Compound	Symmetry	Functional	Remark	Energy of mixing ΔE_mix (reference states: YAgS2 and YAuS2, both in space group P2/m) [meV/atom]
AuAgY2S4	No. 6	DFT (PBEsol)	doubtful: the cell and its end members may not have kept one structure	3.319